Simulation summary

Q: What does rev-vdW-DF2 give for interstitial nitrogen just below the ruthenium (10-10) surface (most favorable subsurface site in the top 2.15 Å for the most weakly adsorbed atom at a coverage of 10.1 N atoms per nm² (7 per supercell), the rest left on the surface) (remark: metastable, as a structure with another adatom moved lies lower)?
A: The N height above the topmost atoms of the clean surface is -0.85 angstrom, the closest nitrogen–ruthenium contact distance is 1.91 angstrom, the distance from N to its nearest N neighbor in the adlayer is 3.20 angstrom and the Bader charge on N is -0.95 e.

Task: estimate the rev-vdW-DF2 result for N absorbed interstitially just under the Si-terminated (112) surface of WSi<sub>2</sub> (tetragonal) (most favorable subsurface site in the 2.15–4.3 Å depth range for the most weakly adsorbed atom at a coverage of 4.8 N atoms per nm² (4 per supercell), the rest left on the surface).
Answer: N height above the topmost atoms of the clean surface -3.52 angstrom, closest nitrogen–silicon contact distance 1.78 angstrom, closest nitrogen–tungsten contact distance 2.01 angstrom, distance from N to its nearest N neighbor in the adlayer 4.75 angstrom and Bader charge on N -2.01 e

Task: estimate the rev-vdW-DF2 result for the saddle-point configuration for an inward N hop at the (Al,Ni)-terminated NiAl(110) surface (4 N adatoms per cell (5.7 per nm²), the least tightly bound one between its lowest-energy adsorbed and absorbed (up to 2.15 Å deep) states, the rest staying on the surface).
Answer: N height above the topmost atoms of the clean surface -1.00 angstrom, closest nitrogen–nickel contact distance 1.86 angstrom, closest nitrogen–aluminum contact distance 1.89 angstrom, distance from N to its nearest N neighbor in the adlayer 2.95 angstrom and Bader charge on N -1.79 e

Task: estimate the rev-vdW-DF2 result for interstitial N beneath the Al-terminated (110) surface of γ-TiAl (indices of the four-atom cell, the most weakly bound atom of an adsorbed layer of 4.4 N atoms/nm² (3 per cell), with the others left on the surface, most stable site up to 2.15 Å deep).
Answer: N height above the topmost atoms of the clean surface -2.67 angstrom, closest nitrogen–titanium contact distance 2.03 angstrom, closest nitrogen–aluminum contact distance 2.06 angstrom, distance from N to its nearest N neighbor in the adlayer 4.00 angstrom and Bader charge on N -2.13 e

Task: estimate the rev-vdW-DF2 result for the transition state for diffusion of N into the Si-terminated C49-TiSi2(021) surface (axes a < c < b, the most weakly bound atom of an adsorbed layer of 4.9 N atoms/nm² (4 per cell), with the others left on the surface, between its most stable site on the surface and that up to 2.37 Å deep) (remark: the real surface would probably be partly covered by its own adatoms).
Answer: N height above the topmost atoms of the clean surface -0.53 angstrom, closest nitrogen–silicon contact distance 1.81 angstrom, closest nitrogen–titanium contact distance 1.98 angstrom, distance from N to its nearest N neighbor in the adlayer 2.57 angstrom and Bader charge on N -1.84 e